Simulation summary

An O atom (bonded to 2 In and 1 Ga; to 3 In and 1 Ga without the defect; 2.81 Å from the defect) at interstitial H (charge -1; as H on metal; nearest metals In at 2.0 Å, In at 2.0 Å, In at 2.8 Å, In at 2.9 Å and In at 3.0 Å) in amorphous In-Ga-Zn oxide (In:Ga:Zn = 3:1:1) was studied in r2SCAN (remark: not checked against measurements; a learned potential made the glass; usually not the lowest form at this charge; includes a lasting rearrangement of the glass; without the cell's charged background, about 0.2 eV higher per unit of positive charge; with the core hole its sign may differ), where its initial-state contribution to the O 1s binding energy shift from the average over O atoms in the defect-free film equals -0.31 eV and its change in the atom's initial-state O 1s binding energy on introducing the defect equals -0.17 eV. Within r2SCAN+rVV10//rev-vdW-DF2, the reaction Co(CO)3(NO)(g) + 2 SiH4(g) → CoSi2(s) + 3 CO(g) + 3/2 H2(g) + NH3(g) + H2O(g) (remark: this method missed its lab check, putting depositions too far uphill) is found to have a reaction energy without zero-point or thermal corrections of -2.47 eV, a free energy change of the reaction at 200 °C, 1 bar of each gas of -4.36 eV, a free energy change of the reaction at 300 °C, 1 bar of each gas of -4.78 eV and a free energy change of the reaction at 400 °C, 1 bar of each gas of -5.21 eV.